{"compound": "La2Mn2Si2N", "space_group": "C2/m", "method": "r²SCAN", "bulk modulus [GPa]": 86}
{"compound": "Tl2Ni3F8", "space_group": "C2/m, no. 12", "method": "r2SCAN+U", "shear modulus [GPa]": 13, "Young's modulus [GPa]": 35}
{"compound": "Nb5S4 (110) surface", "space_group": "I4/m, no. 87", "method": "the study of adsorption in HSE06+D4 (starting from r2SCAN's structures)", "adsorption energy of H by HSE06+D4 [eV]": -0.11}
{"compound": "CuGe2As3", "space_group": "Cc, no. 9", "method": "r2SCAN+rVV10", "density [g/cm³]": 5.53, "energy above competing phases [meV/atom]": -8, "cohesive energy [eV/atom]": 3.63}